formula, symmetry, system, method, remark, ΔE_sub [eV]
stannite Cu2HgGeS4, "I-42m, No. 121", "bromine replacing sulfur (BrS), substituted fraction x = 1/16", hybrid DFT (HSE06), doubtful: it includes the strain energy of another functional's geometry, 1.3